With r2SCAN molecular dynamics, we obtain for the recoil ejection of MgF4 from the surface of initially bare MgO(100), with O replaced by 2 F at 2.8 per nm² (kick along the outward normal to the group MgF4 as a whole with ligands that it shared with its neighbours, which has 4 F-Mg bonds to the surface and whose Mg is outermost, 1.41 nm² cell at 0 K, one trajectory after a recoil of 17.76 eV) (remark: the fragment may still share charge with the slab where its flight was stopped) a m(MgF$_4$) within the atomic spheres at t = 8.98 fs of 0.00 μB, a m(MgF$_4$) within the atomic spheres at t = 19.59 fs of 0.00 μB, a m(MgF$_4$) within the atomic spheres at t = 28.74 fs of 0.00 μB, a m(MgF$_4$) within the atomic spheres at t = 40.22 fs of 0.00 μB and a m(MgF$_4$) within the atomic spheres at t = 54.34 fs of 0.00 μB.